Relaxed structures from a DFT study of interstitial H in amorphous Sn-Zn oxide (Sn:Zn = 1:2)

They can include metastable forms and reference structures, such as a clean host or a free molecule. Learned potentials proposed many of the starting structures, and made any amorphous part.

A periodic cell (HO88Sn22Zn44, charge +1), relaxed in r2SCAN:
155
Lattice="12.6214 0 0 0 12.6214 0 0 0 12.6214" pbc="T T T"
Zn 8.21 5.665 0.121
Sn 7.481 2.357 0.172
Zn 11.908 2.082 0.303
O 3.696 3.336 0.341
O 1.208 5.409 0.464
O 11.653 6.873 0.512
Zn 1.751 3.564 0.645
Zn 10.834 8.63 0.704
Sn 4.926 8.785 0.696
Zn 10.044 0.103 0.85
Zn 5.246 0.368 0.932
O 11.076 3.685 0.949
O 3.258 9.81 0.909
O 9.255 10.994 0.931
O 7.582 7.185 1.039
O 8.165 4.057 1.065
O 4.437 6.905 1.276
Zn 1.465 9.056 1.267
Zn 0.286 11.632 1.396
O 8.9 1.574 1.455
Zn 12.06 5.271 1.534
Zn 2.585 6.321 1.55
O 11.724 0.568 1.681
O 6.019 2.163 1.75
O 12.274 9.746 1.719
Sn 4.567 3.524 2.161
O 0.963 2.754 2.257
Sn 9.619 3.348 2.312
O 10.015 8.397 2.464
O 5.734 8.903 2.534
O 4.681 12.158 2.51
O 3.034 4.788 2.61
O 1.743 7.686 2.608
Zn 8.717 7.032 2.671
O 5.867 4.9 2.779
Zn 9.006 11.002 2.793
O 1.373 12.475 2.816
Sn 5.548 6.896 2.981
O 9.859 5.347 3.111
Zn 3.237 0.489 3.276
Zn 7.07 1.42 3.274
Sn 12.546 1.284 3.398
O 0.141 5.201 3.425
Zn 5.054 10.523 3.401
O 7.621 12.118 3.421
O 3.666 2.425 3.613
Sn 11.499 9.164 3.569
O 10.876 2.451 3.713
O 8.227 3.017 3.836
Sn 1.748 3.829 3.794
O 7.281 6.782 4.011
O 10.413 10.732 4.018
O 3.248 10.015 4.251
Zn 1.444 11.217 4.347
Zn 7.096 4.53 4.358
O 4.151 7.074 4.412
Sn 2.382 8.25 4.398
Sn 11.223 5.682 4.523
O 0.618 9.486 4.46
O 0.995 2.278 4.805
O 11.095 7.641 4.987
O 12.453 0.025 5.128
O 6.24 1.209 5.144
Zn 9.533 2.165 5.094
O 2.78 12.521 5.184
O 5.769 10.745 5.254
Sn 7.211 12.099 5.375
Zn 4.62 2.269 5.46
O 5.461 4.131 5.497
O 2.212 4.714 5.475
Zn 3.899 5.571 5.619
Zn 10.792 11.7 5.643
O 9.17 0.293 5.701
Zn 3.951 11.104 5.832
Zn 7.5 7.304 5.855
O 7.811 5.309 6.233
O 1.965 7.61 6.194
Sn 1.424 0.945 6.328
O 11.026 4.98 6.291
O 8.796 8.761 6.26
O 3.108 2.171 6.772
H 0.417 7.429 6.793
O 9.52 2.764 6.939
O 11.275 10.227 6.87
Sn 10.617 8.334 6.998
Zn 1.721 3.719 7.06
O 7.646 11.47 7.285
Sn 6.188 4.516 7.372
O 6.509 8.055 7.358
Zn 8.879 0.907 7.535
O 0.478 2.283 7.489
Sn 9.394 4.728 7.497
O 4.481 5.581 7.505
O 12.361 7.451 7.532
O 3.591 10.188 7.472
O 1.375 11.987 7.559
Zn 2.1 8.742 7.683
Zn 4.902 8.845 7.927
Sn 7.782 9.529 7.896
Zn 11.328 2.433 8.008
O 9.737 6.677 8.126
O 5.775 2.772 8.156
Zn 12.482 10.884 8.183
Zn 4.076 1.938 8.442
O 1.52 5.081 8.38
Zn 12.302 5.717 8.604
O 10.512 0.798 8.719
O 7.768 4.476 8.736
O 4.438 0.044 8.76
Zn 6.323 12.218 8.764
O 10.877 4.181 8.933
O 3.502 7.849 8.853
O 9.538 9.094 8.888
Sn 2.822 11.439 8.948
O 7.709 0.971 9.128
Sn 3.192 5.872 9.087
O 1.391 9.851 9.112
O 6.26 10.201 9.064
Zn 7.046 2.787 9.671
O 11.749 10.984 10.025
O 1.757 0.221 10.079
O 3.469 2.845 10.084
Sn 9.62 7.251 10.128
O 4.804 5.43 10.198
O 11.703 6.812 10.169
Sn 9.414 0.681 10.351
Zn 5.991 6.812 10.51
O 7.617 7.688 10.487
Zn 10.054 10.265 10.461
Zn 9.874 3.976 10.574
O 3.57 10.467 10.612
O 2.116 6.501 10.678
Zn 2.91 8.426 10.722
Zn 5.466 9.945 10.731
O 8.671 11.525 10.752
Zn 0.489 9.945 10.912
Zn 12.589 12.573 10.907
O 8.909 2.448 11.159
O 9.326 5.621 11.239
Sn 2.621 1.558 11.269
Zn 4.623 3.895 11.331
O 6.433 3.345 11.428
O 4.796 8.155 11.402
O 9.826 8.699 11.65
O 10.972 0.704 11.707
Sn 0.402 6.688 11.69
O 0.949 2.331 11.961
O 1.188 8.534 11.976
O 0.927 11.394 12.249
Zn 7.916 8.559 12.301
Zn 2.89 11.269 12.326
O 6.777 0.499 12.37
O 3.616 0.409 12.485
O 6.455 9.935 12.462
Zn 7.71 11.471 12.503

A periodic cell (HO88Sn22Zn44, charge +1), relaxed in HSE06:
155
Lattice="12.6214 0 0 0 12.6214 0 0 0 12.6214" pbc="T T T"
Zn 8.239 5.654 0.117
Sn 7.482 2.363 0.184
Zn 11.918 2.087 0.312
O 3.72 3.352 0.373
O 1.222 5.407 0.446
O 11.676 6.859 0.501
Zn 1.779 3.561 0.652
Zn 10.842 8.601 0.701
Sn 4.932 8.778 0.7
Zn 10.044 0.123 0.846
Zn 5.225 0.406 0.925
O 3.27 9.796 0.89
O 9.243 11.023 0.949
O 11.074 3.682 0.968
O 7.608 7.18 1.019
O 8.172 4.054 1.07
O 4.449 6.91 1.29
Zn 1.467 9.049 1.263
Zn 0.274 11.634 1.396
O 8.904 1.592 1.452
Zn 12.079 5.258 1.528
Zn 2.593 6.309 1.56
O 11.727 0.575 1.686
O 12.275 9.744 1.72
O 6.022 2.184 1.76
Sn 4.568 3.532 2.181
O 0.956 2.767 2.265
Sn 9.62 3.346 2.318
O 10.041 8.37 2.465
O 5.724 8.896 2.532
O 4.668 12.165 2.494
O 3.023 4.777 2.624
O 1.763 7.688 2.609
Zn 8.702 7.038 2.666
O 5.843 4.914 2.803
Zn 8.996 11.016 2.805
O 1.362 12.484 2.816
Sn 5.526 6.904 3.002
O 9.852 5.342 3.117
Zn 3.23 0.491 3.279
Zn 7.063 1.431 3.286
Sn 12.549 1.289 3.395
O 0.13 5.204 3.44
Zn 5.047 10.533 3.392
O 7.626 12.136 3.448
O 3.675 2.427 3.613
Sn 11.495 9.169 3.56
O 10.874 2.434 3.704
O 8.233 3.024 3.836
Sn 1.731 3.836 3.799
O 7.262 6.796 4.007
O 10.404 10.715 4.021
O 3.24 10.008 4.251
Zn 1.434 11.224 4.342
Zn 7.096 4.536 4.361
O 4.134 7.075 4.42
Sn 2.371 8.257 4.394
O 0.612 9.488 4.428
Sn 11.209 5.705 4.509
O 1.008 2.268 4.791
O 11.101 7.651 4.98
O 12.447 0.037 5.122
Zn 9.534 2.159 5.092
O 6.244 1.213 5.163
O 5.762 10.774 5.237
O 2.767 12.517 5.183
Sn 7.203 12.11 5.383
Zn 4.613 2.274 5.459
O 5.468 4.129 5.511
O 2.221 4.697 5.475
Zn 3.904 5.56 5.629
Zn 10.789 11.693 5.637
O 9.159 0.291 5.723
Zn 3.944 11.097 5.825
Zn 7.5 7.306 5.854
O 7.801 5.316 6.245
O 1.929 7.635 6.177
Sn 1.423 0.942 6.319
O 10.987 5 6.259
O 8.807 8.75 6.268
O 3.104 2.151 6.78
H 0.412 7.441 6.788
O 9.524 2.782 6.932
O 11.273 10.216 6.877
Sn 10.619 8.332 6.993
Zn 1.731 3.706 7.065
O 6.511 8.083 7.341
O 7.622 11.445 7.269
Sn 6.194 4.508 7.373
Zn 8.884 0.942 7.544
O 0.471 2.275 7.462
Sn 9.394 4.739 7.489
O 4.502 5.575 7.519
O 12.347 7.442 7.516
O 3.592 10.193 7.474
O 1.38 11.997 7.558
Zn 2.119 8.742 7.678
Zn 4.91 8.86 7.938
Sn 7.786 9.526 7.886
Zn 11.329 2.446 8.005
O 9.744 6.681 8.132
O 5.771 2.783 8.168
Zn 12.486 10.885 8.183
Zn 4.085 1.922 8.445
O 1.545 5.073 8.386
Zn 12.32 5.725 8.613
O 10.505 0.824 8.738
O 7.775 4.465 8.717
O 4.433 0.026 8.762
O 3.513 7.839 8.846
Zn 6.326 12.201 8.763
O 10.875 4.192 8.914
O 9.519 9.09 8.883
Sn 2.818 11.435 8.94
O 7.711 0.961 9.129
Sn 3.202 5.873 9.088
O 1.398 9.857 9.101
O 6.284 10.186 9.079
Zn 7.048 2.783 9.676
O 11.747 10.97 10.025
O 1.745 0.202 10.073
O 3.471 2.81 10.101
Sn 9.627 7.247 10.125
O 4.78 5.425 10.218
O 11.711 6.805 10.18
Sn 9.409 0.693 10.357
Zn 10.042 10.263 10.45
Zn 5.982 6.802 10.525
O 7.626 7.654 10.484
Zn 9.869 3.977 10.553
O 3.566 10.463 10.597
O 2.104 6.509 10.653
Zn 2.918 8.417 10.72
Zn 5.459 9.94 10.736
O 8.69 11.547 10.773
Zn 0.51 9.949 10.903
Zn 12.568 12.554 10.91
O 8.903 2.449 11.155
O 9.346 5.623 11.226
Sn 2.597 1.532 11.251
Zn 4.624 3.869 11.337
O 6.44 3.337 11.438
O 4.799 8.151 11.415
O 9.836 8.689 11.636
O 10.967 0.721 11.704
Sn 0.414 6.688 11.687
O 0.965 2.329 11.972
O 1.189 8.527 11.971
Zn 7.916 8.545 12.28
Zn 2.892 11.262 12.317
O 0.928 11.392 12.251
O 6.785 0.514 12.393
O 3.608 0.411 12.458
O 6.454 9.922 12.463
Zn 7.7 11.472 12.509

A periodic cell (HO88Sn22Zn44, charge +1), relaxed in r2SCAN:
155
Lattice="12.6214 0 0 0 12.6214 0 0 0 12.6214" pbc="T T T"
Sn 7.508 2.377 0.184
Zn 8.198 5.686 0.17
Zn 11.914 2.099 0.316
O 3.716 3.393 0.38
Zn 1.77 3.575 0.647
O 1.189 5.412 0.586
O 11.668 6.92 0.59
Sn 4.901 8.8 0.64
Zn 10.825 8.678 0.73
Zn 10.049 0.098 0.86
Zn 5.232 0.431 0.855
O 3.247 9.829 0.868
O 9.247 10.994 0.936
O 11.095 3.707 0.973
O 8.188 4.069 1.097
O 7.558 7.176 1.146
O 4.493 6.899 1.222
Zn 1.477 9.043 1.238
Zn 0.305 11.637 1.404
O 8.922 1.587 1.47
Zn 12.041 5.302 1.616
Zn 2.647 6.316 1.562
O 11.742 0.575 1.691
O 6.039 2.185 1.744
O 12.325 9.743 1.758
Sn 4.6 3.549 2.186
O 0.988 2.777 2.272
Sn 9.645 3.356 2.337
O 4.713 12.224 2.448
O 10.038 8.47 2.509
O 5.745 8.938 2.464
O 1.854 7.719 2.618
O 3.096 4.83 2.687
Zn 8.816 7.045 2.725
O 5.921 4.907 2.796
Zn 9.082 10.958 2.805
O 1.398 12.485 2.82
Sn 5.7 6.924 2.872
Zn 3.258 0.511 3.244
Zn 7.109 1.418 3.241
O 9.927 5.36 3.151
Zn 5.147 10.59 3.3
Sn 12.576 1.299 3.402
O 7.715 12.136 3.405
O 0.158 5.236 3.491
O 3.688 2.441 3.622
Sn 11.577 9.161 3.624
O 10.903 2.454 3.731
Sn 1.755 3.869 3.805
O 8.253 3.027 3.855
O 7.353 6.792 4.022
O 10.516 10.761 4.019
O 3.325 10.139 4.156
O 4.293 7.081 4.344
Zn 7.132 4.545 4.381
Sn 2.579 8.333 4.355
Zn 1.493 11.223 4.354
O 0.724 9.436 4.524
Sn 11.252 5.722 4.608
O 1.013 2.317 4.819
O 11.07 7.676 5.031
O 12.509 0.037 5.129
O 6.255 1.2 5.113
Zn 9.559 2.188 5.117
O 5.859 10.746 5.147
O 2.833 12.575 5.176
Sn 7.275 12.115 5.349
Zn 4.637 2.243 5.454
O 5.474 4.119 5.516
O 2.227 4.801 5.479
Zn 3.994 5.495 5.458
O 9.215 0.316 5.719
Zn 4.107 11.231 5.731
Zn 10.828 11.736 5.652
Zn 7.493 7.316 5.869
Sn 1.453 0.964 6.327
O 7.8 5.319 6.258
O 2.695 8.117 6.32
O 8.754 8.757 6.333
O 11.044 4.997 6.368
O 3.117 2.213 6.77
O 11.235 10.286 6.901
O 9.515 2.779 6.962
Zn 1.687 3.747 7.021
H 3.094 9.682 7.033
Sn 10.6 8.385 7.094
Zn 4.455 7.933 7.323
O 6.352 8.088 7.284
O 7.596 11.498 7.253
Sn 6.166 4.567 7.4
O 3.768 10.284 7.422
O 0.488 2.288 7.491
Sn 9.376 4.729 7.542
O 4.492 5.744 7.46
O 1.406 11.976 7.522
Zn 8.898 0.902 7.553
O 12.316 7.549 7.635
Zn 1.446 8.248 7.837
Sn 7.636 9.544 7.885
Zn 11.342 2.453 8.034
O 5.741 2.83 8.19
O 9.715 6.655 8.186
Zn 12.479 10.925 8.182
O 1.442 5.111 8.338
Zn 4.074 1.931 8.438
Zn 12.198 5.785 8.559
O 10.536 0.809 8.735
O 4.421 0.045 8.781
O 7.735 4.516 8.764
O 3.189 7.721 8.84
Zn 6.344 12.274 8.827
O 9.446 9.077 8.913
Sn 2.813 11.401 8.926
O 10.861 4.172 8.97
O 7.734 1.027 9.14
O 1.375 9.841 9.053
Sn 3.108 5.738 9.171
O 6.55 10.385 9.299
Zn 7.056 2.828 9.684
O 11.728 10.948 10.028
O 1.709 0.189 10.052
O 3.42 2.891 10.062
O 4.818 5.356 10.128
O 11.687 6.774 10.245
Sn 9.597 7.254 10.172
Sn 9.439 0.732 10.372
Zn 9.998 10.26 10.431
Zn 5.966 6.756 10.516
Zn 9.932 4.011 10.649
O 7.586 7.617 10.574
Zn 5.41 9.842 10.61
O 3.538 10.432 10.579
Zn 2.868 8.367 10.696
O 2.126 6.295 10.828
O 8.739 11.597 10.83
Zn 0.49 9.914 10.88
Zn 12.554 12.525 10.919
Sn 2.56 1.558 11.198
O 8.932 2.488 11.19
Zn 4.624 3.862 11.349
O 9.341 5.635 11.314
O 4.75 8.114 11.345
O 6.445 3.37 11.449
O 10.999 0.74 11.727
O 9.789 8.708 11.686
Sn 0.386 6.636 11.753
O 1.207 8.491 11.931
O 0.948 2.373 11.96
O 0.918 11.36 12.247
Zn 7.884 8.552 12.348
Zn 2.888 11.286 12.279
O 3.599 0.441 12.41
O 6.801 0.526 12.356
O 6.426 9.915 12.419
Zn 7.683 11.456 12.495

A periodic cell (HO88Sn22Zn44, charge +1), relaxed in HSE06:
155
Lattice="12.6214 0 0 0 12.6214 0 0 0 12.6214" pbc="T T T"
Sn 7.509 2.381 0.193
Zn 8.217 5.674 0.166
Zn 11.923 2.103 0.326
O 3.736 3.407 0.405
O 1.204 5.411 0.563
O 11.693 6.908 0.583
Sn 4.909 8.791 0.64
Zn 1.793 3.571 0.653
Zn 10.835 8.649 0.734
O 3.261 9.813 0.847
Zn 10.049 0.116 0.851
Zn 5.216 0.462 0.851
O 11.094 3.703 0.993
O 9.238 11.019 0.956
O 8.193 4.064 1.101
O 7.576 7.173 1.129
O 4.503 6.903 1.231
Zn 1.482 9.039 1.236
Zn 0.296 11.639 1.406
O 8.926 1.604 1.463
Zn 12.062 5.288 1.607
Zn 2.653 6.307 1.575
O 11.743 0.58 1.697
O 6.042 2.205 1.753
O 12.331 9.742 1.769
Sn 4.6 3.554 2.203
O 0.981 2.786 2.279
Sn 9.644 3.353 2.341
O 4.706 12.232 2.437
O 10.072 8.434 2.516
O 5.737 8.93 2.459
O 1.873 7.723 2.621
O 3.082 4.815 2.697
Zn 8.801 7.047 2.719
O 5.898 4.92 2.811
Zn 9.076 10.983 2.819
O 1.387 12.495 2.822
Sn 5.678 6.93 2.888
Zn 3.253 0.511 3.247
O 9.917 5.355 3.16
Zn 7.097 1.429 3.256
Zn 5.142 10.598 3.289
Sn 12.576 1.302 3.401
O 7.724 12.159 3.436
O 0.147 5.236 3.503
O 3.698 2.442 3.62
Sn 11.577 9.162 3.621
O 10.898 2.437 3.722
Sn 1.738 3.872 3.808
O 8.257 3.034 3.853
O 7.333 6.806 4.016
O 10.509 10.741 4.026
O 3.318 10.139 4.147
O 4.275 7.085 4.343
Sn 2.575 8.346 4.349
Zn 7.13 4.55 4.381
Zn 1.483 11.23 4.351
O 0.722 9.434 4.504
Sn 11.238 5.742 4.592
O 1.02 2.309 4.807
O 11.092 7.684 5.031
O 12.501 0.048 5.123
O 6.259 1.206 5.137
Zn 9.558 2.18 5.112
O 5.851 10.776 5.129
O 2.817 12.571 5.177
Sn 7.265 12.126 5.361
Zn 4.631 2.251 5.454
O 5.477 4.122 5.526
O 2.23 4.782 5.476
Zn 3.99 5.494 5.466
O 9.202 0.313 5.744
Zn 4.097 11.225 5.726
Zn 10.821 11.727 5.65
Zn 7.494 7.32 5.868
Sn 1.449 0.962 6.318
O 11.004 5.019 6.336
O 7.79 5.327 6.266
O 2.69 8.13 6.304
O 8.768 8.742 6.35
O 3.112 2.193 6.776
O 11.237 10.274 6.907
O 9.52 2.799 6.952
Zn 1.699 3.734 7.027
H 3.091 9.67 7.026
Sn 10.604 8.383 7.102
O 7.573 11.466 7.239
Zn 4.458 7.939 7.317
O 6.354 8.114 7.272
Sn 6.17 4.562 7.396
O 3.75 10.283 7.413
O 0.481 2.281 7.465
Sn 9.374 4.74 7.533
O 4.515 5.745 7.47
O 1.406 11.993 7.525
Zn 8.903 0.945 7.562
O 12.308 7.549 7.644
Zn 1.443 8.253 7.822
Sn 7.645 9.535 7.886
Zn 11.344 2.466 8.031
O 5.731 2.846 8.197
O 9.721 6.654 8.199
Zn 12.48 10.931 8.184
O 1.468 5.099 8.347
Zn 4.081 1.913 8.44
Zn 12.209 5.788 8.577
O 7.738 4.504 8.742
O 4.419 0.023 8.771
O 10.528 0.838 8.755
O 3.193 7.72 8.828
Zn 6.351 12.248 8.82
O 9.441 9.068 8.911
Sn 2.81 11.399 8.913
O 10.857 4.183 8.953
O 1.379 9.846 9.041
O 7.733 1.017 9.142
Sn 3.114 5.754 9.168
O 6.58 10.365 9.311
Zn 7.052 2.823 9.685
O 1.705 0.17 10.05
O 11.727 10.942 10.028
O 3.426 2.847 10.08
O 4.792 5.354 10.142
Sn 9.603 7.249 10.173
O 11.691 6.765 10.261
Sn 9.434 0.742 10.377
Zn 9.992 10.258 10.426
Zn 5.956 6.751 10.524
Zn 9.921 4.011 10.628
O 7.596 7.586 10.568
Zn 5.411 9.849 10.613
O 3.536 10.431 10.559
Zn 2.876 8.366 10.691
O 2.114 6.318 10.803
Zn 0.508 9.924 10.87
O 8.761 11.615 10.851
Zn 12.537 12.514 10.924
Sn 2.542 1.531 11.19
O 8.925 2.487 11.186
Zn 4.624 3.837 11.35
O 9.354 5.636 11.305
O 4.754 8.115 11.351
O 6.45 3.36 11.456
O 10.994 0.758 11.723
O 9.799 8.698 11.677
Sn 0.398 6.644 11.75
O 1.205 8.492 11.928
O 0.965 2.365 11.972
O 0.919 11.362 12.25
Zn 7.884 8.536 12.329
Zn 2.889 11.276 12.266
O 3.595 0.437 12.39
O 6.81 0.537 12.379
O 6.426 9.902 12.422
Zn 7.679 11.458 12.501

A periodic cell (HO88Sn22Zn44, charge +1), relaxed in r2SCAN:
155
Lattice="12.6214 0 0 0 12.6214 0 0 0 12.6214" pbc="T T T"
Sn 7.524 2.377 0.183
Zn 8.171 5.689 0.167
Zn 11.961 2.095 0.329
O 3.743 3.311 0.355
O 1.271 5.442 0.477
Zn 1.809 3.583 0.619
O 11.704 6.916 0.607
Zn 10.782 8.647 0.741
Sn 4.845 8.867 0.681
Zn 10.07 0.098 0.853
Zn 5.214 0.442 0.85
O 3.169 9.855 0.887
O 11.133 3.713 0.97
O 9.25 11.009 0.987
O 8.207 4.067 1.093
O 4.509 6.928 1.189
O 7.517 7.141 1.215
Zn 1.445 8.979 1.2
Zn 0.293 11.6 1.423
O 8.941 1.591 1.473
Zn 2.677 6.342 1.531
Zn 12.115 5.29 1.603
O 11.758 0.559 1.698
O 6.065 2.17 1.75
O 12.317 9.699 1.752
O 0.988 2.746 2.24
Sn 4.623 3.531 2.154
Sn 9.673 3.365 2.33
O 4.664 12.181 2.408
O 10.039 8.438 2.529
O 5.728 8.954 2.484
O 3.077 4.784 2.558
O 1.839 7.688 2.612
O 5.924 4.895 2.779
Sn 5.736 6.92 2.828
Zn 8.817 7.025 2.772
O 1.393 12.45 2.84
Zn 9.09 11 2.851
O 9.948 5.36 3.135
Zn 7.167 1.447 3.246
Zn 3.268 0.484 3.281
Sn 12.58 1.282 3.413
Zn 5.128 10.599 3.351
O 7.701 12.152 3.428
O 0.191 5.218 3.482
O 3.693 2.436 3.601
Sn 11.577 9.139 3.634
O 10.921 2.455 3.731
Sn 1.801 3.831 3.743
O 8.286 3.057 3.863
O 10.535 10.751 4.037
O 7.343 6.77 4.054
O 3.329 10.045 4.207
O 4.312 7.045 4.294
Zn 1.545 11.145 4.321
Zn 7.14 4.566 4.383
Sn 2.573 8.242 4.372
O 0.725 9.394 4.542
Sn 11.272 5.722 4.585
O 1.051 2.308 4.816
O 11.067 7.666 5.048
O 6.284 1.26 5.105
Zn 9.585 2.205 5.133
O 12.474 0.059 5.15
O 5.814 10.788 5.172
O 2.827 12.489 5.187
Zn 4.657 2.269 5.421
O 2.334 4.762 5.389
Sn 7.236 12.145 5.368
O 5.498 4.144 5.537
Zn 4.057 5.582 5.557
O 9.209 0.327 5.727
Zn 10.814 11.724 5.679
Zn 7.424 7.32 5.907
Zn 4.018 11.049 5.867
Sn 1.447 0.892 6.31
O 11.053 4.983 6.33
O 7.814 5.329 6.289
O 2.626 7.778 6.303
O 8.723 8.744 6.359
O 3.15 2.152 6.729
Zn 1.743 3.617 6.853
O 11.207 10.287 6.95
O 9.573 2.792 6.99
H 1.734 5.908 6.958
Sn 10.579 8.375 7.129
O 6.256 8.131 7.297
O 7.568 11.51 7.257
Sn 6.216 4.526 7.415
Zn 4.317 8.333 7.415
O 0.545 2.27 7.503
Sn 9.427 4.754 7.546
O 1.385 11.943 7.538
Zn 8.949 0.913 7.561
O 4.475 5.574 7.618
O 3.813 10.22 7.555
O 12.335 7.599 7.66
O 1.543 5.371 7.758
Zn 1.468 8.416 7.762
Sn 7.586 9.559 7.881
Zn 11.395 2.493 8.053
O 5.797 2.801 8.228
O 9.691 6.676 8.197
Zn 12.462 10.924 8.235
Zn 4.104 1.949 8.405
O 10.6 0.829 8.746
Zn 12.269 5.918 8.746
O 4.438 0.103 8.844
O 7.793 4.496 8.783
Zn 6.349 12.297 8.836
O 3.097 7.678 8.934
Sn 2.862 11.397 8.888
O 10.941 4.241 8.991
O 9.368 9.078 8.953
O 7.794 1.012 9.144
O 1.398 9.845 9.128
Sn 3.044 5.71 9.172
O 6.623 10.428 9.365
Zn 7.136 2.807 9.698
O 3.379 2.948 9.99
O 1.705 0.159 10.059
O 11.699 10.889 10.068
O 1.292 5.664 10.212
Sn 9.495 7.288 10.195
O 11.554 7.043 10.286
Sn 9.495 0.738 10.379
O 4.511 5.502 10.477
Zn 9.947 10.244 10.472
Zn 9.944 4.034 10.637
Zn 5.83 6.793 10.631
Zn 2.903 8.659 10.592
O 3.588 10.552 10.613
O 7.492 7.567 10.669
Zn 5.46 9.941 10.673
Zn 0.436 9.812 10.908
O 8.772 11.638 10.907
Zn 12.571 12.464 10.935
Sn 2.561 1.573 11.138
O 8.962 2.496 11.189
Zn 4.642 3.789 11.329
O 9.344 5.645 11.332
O 6.475 3.394 11.438
O 4.696 8.235 11.372
O 11.043 0.737 11.739
Sn 0.308 6.587 11.692
O 1.336 8.331 11.827
O 9.678 8.72 11.755
O 0.97 2.38 11.946
O 0.884 11.253 12.261
Zn 2.85 11.339 12.309
O 3.585 0.477 12.389
O 6.79 0.542 12.352
Zn 7.814 8.552 12.432
O 6.412 9.959 12.489
Zn 7.694 11.487 12.55

A periodic cell (HO88Sn22Zn44, charge +1), relaxed in HSE06:
155
Lattice="12.6214 0 0 0 12.6214 0 0 0 12.6214" pbc="T T T"
Sn 7.519 2.382 0.193
Zn 8.177 5.678 0.165
Zn 11.966 2.098 0.338
O 3.764 3.322 0.38
O 1.286 5.436 0.459
Zn 1.831 3.574 0.626
O 11.738 6.902 0.592
Zn 10.799 8.611 0.744
Sn 4.852 8.856 0.676
Zn 10.066 0.119 0.849
Zn 5.197 0.469 0.853
O 3.185 9.84 0.863
O 11.129 3.708 0.993
O 9.239 11.037 1.003
O 8.21 4.062 1.097
O 4.521 6.93 1.192
O 7.524 7.136 1.21
Zn 1.451 8.977 1.198
Zn 0.28 11.6 1.427
O 8.939 1.607 1.469
Zn 2.687 6.329 1.538
Zn 12.132 5.277 1.596
O 11.758 0.562 1.705
O 6.066 2.188 1.762
O 12.324 9.694 1.763
Sn 4.622 3.536 2.171
O 0.982 2.753 2.25
Sn 9.669 3.362 2.336
O 4.658 12.193 2.409
O 10.074 8.4 2.533
O 5.72 8.948 2.475
O 3.066 4.77 2.567
O 1.864 7.691 2.61
O 5.905 4.907 2.79
Sn 5.729 6.926 2.832
Zn 8.809 7.022 2.771
O 1.378 12.457 2.844
Zn 9.084 11.016 2.862
O 9.938 5.351 3.15
Zn 3.256 0.487 3.282
Zn 7.155 1.454 3.261
Zn 5.124 10.605 3.341
Sn 12.577 1.285 3.413
O 0.179 5.217 3.494
O 7.711 12.169 3.46
O 3.698 2.441 3.602
Sn 11.578 9.137 3.632
O 10.914 2.438 3.722
Sn 1.787 3.833 3.747
O 8.288 3.062 3.862
O 10.527 10.727 4.043
O 7.328 6.782 4.05
O 3.324 10.044 4.201
O 4.306 7.049 4.284
Zn 1.542 11.145 4.316
Zn 7.138 4.571 4.383
Sn 2.577 8.249 4.362
O 0.726 9.387 4.519
Sn 11.261 5.736 4.576
O 1.057 2.3 4.804
O 11.089 7.67 5.045
O 12.461 0.075 5.147
O 6.286 1.26 5.129
Zn 9.582 2.197 5.129
O 5.806 10.816 5.159
O 2.805 12.489 5.187
Zn 4.652 2.274 5.425
O 2.335 4.748 5.385
Sn 7.229 12.154 5.38
O 5.502 4.146 5.545
Zn 4.055 5.579 5.549
Zn 10.806 11.716 5.676
O 9.197 0.326 5.753
Zn 7.427 7.326 5.908
Zn 4.017 11.062 5.855
Sn 1.436 0.892 6.303
O 11.016 5.009 6.311
O 7.801 5.338 6.303
O 2.626 7.781 6.282
O 8.739 8.73 6.379
O 3.143 2.134 6.736
Zn 1.757 3.606 6.856
O 9.576 2.814 6.979
H 1.756 5.89 6.955
O 11.208 10.275 6.954
Sn 10.585 8.373 7.136
O 7.552 11.48 7.244
O 6.265 8.157 7.289
Sn 6.214 4.524 7.414
Zn 4.323 8.359 7.401
O 0.534 2.268 7.476
Sn 9.42 4.765 7.543
O 3.783 10.229 7.536
O 1.381 11.967 7.548
Zn 8.952 0.958 7.571
O 4.493 5.581 7.616
O 12.329 7.603 7.667
Zn 1.471 8.418 7.745
O 1.575 5.364 7.758
Sn 7.601 9.552 7.884
Zn 11.395 2.508 8.055
O 5.786 2.815 8.23
O 9.7 6.676 8.211
Zn 12.46 10.93 8.237
Zn 4.107 1.932 8.412
O 4.434 0.08 8.827
O 10.586 0.86 8.768
O 7.791 4.484 8.765
Zn 12.264 5.924 8.753
Zn 6.353 12.275 8.825
O 3.112 7.693 8.921
Sn 2.856 11.396 8.878
O 10.928 4.249 8.98
O 9.367 9.069 8.955
O 7.788 1.006 9.146
O 1.399 9.851 9.114
Sn 3.059 5.741 9.155
O 6.633 10.408 9.361
Zn 7.12 2.803 9.702
O 3.39 2.895 10.017
O 1.701 0.14 10.066
O 11.696 10.886 10.069
O 1.319 5.69 10.202
Sn 9.507 7.286 10.201
O 11.56 7.026 10.302
Sn 9.483 0.748 10.386
O 4.51 5.489 10.45
Zn 9.94 10.245 10.473
Zn 9.921 4.036 10.622
Zn 5.827 6.792 10.627
Zn 2.915 8.66 10.588
O 3.589 10.549 10.593
O 7.506 7.542 10.669
Zn 5.465 9.947 10.678
Zn 0.452 9.82 10.895
O 8.784 11.653 10.919
Zn 12.553 12.455 10.944
Sn 2.545 1.546 11.138
O 8.949 2.493 11.188
Zn 4.633 3.782 11.333
O 9.351 5.65 11.328
O 6.471 3.384 11.449
O 4.704 8.231 11.374
O 11.034 0.753 11.736
Sn 0.334 6.587 11.684
O 1.342 8.328 11.815
O 9.69 8.712 11.753
O 0.984 2.369 11.96
O 0.881 11.249 12.266
Zn 2.847 11.328 12.293
O 3.575 0.471 12.382
O 6.793 0.552 12.38
Zn 7.817 8.537 12.421
O 6.412 9.945 12.49
Zn 7.687 11.489 12.554
